Simulation summary

At the DFT-LDA level, monoclinic ordered Zr₀.₅Ti₀.₅Si (P2₁/m) (remark: without LO-TO splitting) shows a highest optical phonon frequency at Γ of 428 1/cm. According to MEAM (force field), trigonal Al₂Ni₃Ti (P3̄m1) (remark: without LO-TO splitting) has a highest optical phonon frequency at Γ of 371 1/cm. According to PET-OMAD-S (machine-learned potential), PdSeS (P21/c) (remark: without LO-TO splitting) has a highest optical phonon frequency at Γ of 426 1/cm. According to DFT (PBEsol), rhombohedral TaLaMg₂O₆ (R3̄) (remark: without LO-TO splitting) has a highest optical phonon frequency at Γ of 763 1/cm. At the PBE+D3(BJ) level, trigonal ordered In₀.₅Ga₀.₅Se (P3̄m1) (remark: without LO-TO splitting) shows a highest optical phonon frequency at Γ of 264 1/cm. According to SevenNet-0 (machine-learned potential), monoclinic SnZnNa₂O₄ (C2/m) (remark: without LO-TO splitting) has a highest optical phonon frequency at Γ of 525 1/cm. At the DFT (PBE) level, monoclinic ordered Cs₀.₅Rb₀.₅LuSe₂ (C2/m) (remark: without LO-TO splitting) shows a highest optical phonon frequency at Γ of 165 1/cm. At the EAM (force field) level, monoclinic Ni₃Fe₂ (C2/m) (remark: without LO-TO splitting) shows a highest optical phonon frequency at Γ of 420 1/cm. At the DFT (PBEsol) level, orthorhombic Si₃GeSn₂ (Imm2) (remark: without LO-TO splitting) shows a highest optical phonon frequency at Γ of 425 1/cm. According to DFT-LDA, SrAg2AlSb (I4mm) (remark: without LO-TO splitting) has a highest optical phonon frequency at Γ of 310 1/cm. According to SevenNet-0 (machine-learned potential), TiWN (P3m1) (remark: without LO-TO splitting) has a highest optical phonon frequency at Γ of 619 1/cm. According to MACE-MPA-0 (machine-learned potential), Pb2SnSe2Te (I4/mmm) (remark: without LO-TO splitting) has a highest optical phonon frequency at Γ of 114 1/cm. At the SevenNet-l3i5 (machine-learned potential) level, monoclinic CoIrSi₂ (P2₁) (remark: without LO-TO splitting) shows a highest optical phonon frequency at Γ of 365 1/cm. According to SevenNet-l3i5 (machine-learned potential), tetragonal Ru₃NbTa₂ (P4/mmm) (remark: without LO-TO splitting) has a highest optical phonon frequency at Γ of 148 1/cm. At the PET-OMat-S (machine-learned potential) level, trigonal FeLiSSe (P3m1) (remark: without LO-TO splitting) shows a highest optical phonon frequency at Γ of 331 1/cm. At the PET-OMat-S (machine-learned potential) level, monoclinic Mo₆W (C2/m) (remark: without LO-TO splitting) shows a highest optical phonon frequency at Γ of 246 1/cm.